Simulation summary

Compound, Case, Method, Remark, Initial-state O 1s binding-energy shift (relative to its element's mean in the defect-free film) [eV], Initial-state O 1s binding-energy shift (relative to the same atom without the defect) [eV]
non-crystalline InGaZnO4, "O atom (bonded to 2 Ga and 2 Zn; 2.69 Å from the defect) at interstitial H (charge -1; as H on metal; nearest metals Ga at 1.6 Å, In at 2.5 Å, In at 2.8 Å, In at 3.1 Å and Ga at 3.2 Å)", r2SCAN, "not checked against measurements; a learned potential made the glass; usually not the lowest form at this charge; without the cell's charged background, about 0.2 eV higher per unit of positive charge; with the core hole its sign may differ", -0.39, -0.23